First-principles data

At the r2SCAN+rVV10 level, an MFM capacitor at V = 0 (film: Pca21 ZrO2 (111), both electrodes: Ru (0001)) (6 cation planes thick, hcp Ru strained to fit the film, abrupt single-domain model, polarization counted from cubic fluorite, polarized from bottom to top, with one O vacancy just under cation plane 6 from the bottom (by its place in the cubic fluorite), on a site that is threefold in the bulk, one per 46 Å², neutral cell, planes counted from the interface that the polarization points away from) (remark: not checked against measurements) shows an average cation charge from Bader analysis in cation layer 1 of 2.57 e, an average cation charge from Bader analysis in cation layer 2 of 2.68 e, an average cation charge from Bader analysis in cation layer 3 of 2.68 e, an average cation charge from Bader analysis in cation layer 4 of 2.68 e, an average cation charge from Bader analysis in cation layer 5 of 2.67 e and an average cation charge from Bader analysis in cation layer 6 of 2.40 e.
According to r2SCAN+rVV10, a wurtzite-phase Al0.67Sc0.33N (0001) layer between two grounded Ti-terminated TiN (111) contacts (8 cation planes thick, ordered alloy with zigzag chains of the rarer cation, rock-salt TiN strained to fit the film, abrupt single-domain model, polarized from bottom to top, with one added H atom in the layer of cation plane 2 from the bottom, one per 55 Å², neutral cell, planes counted from the interface that the polarization points away from) (remark: not checked against measurements; the electrode is strained by up to 5.6%) has an average cation charge from Bader analysis in cation layer 1 of 2.13 e, an average cation charge from Bader analysis in cation layer 2 of 2.23 e, an average cation charge from Bader analysis in cation layer 3 of 2.23 e, an average cation charge from Bader analysis in cation layer 4 of 2.22 e, an average cation charge from Bader analysis in cation layer 5 of 2.23 e and an average cation charge from Bader analysis in cation layer 6 of 2.23 e.